Computed values

[PBEsol on HSE06 geometries] wurtzite AlN (space group P63mc), Ru on Al's site, charge 0, spin 1/2, about C1 symmetry, nucleus: Al with 4 N at 1.84 to 1.89 Å, 3.21 Å from the atom with the most spin: ²⁷Al nuclear quadrupole coupling constant (NQCC) = -2.39 MHz, spin-up minus spin-down electron count in the atom's Voronoi cell = 0.020 electrons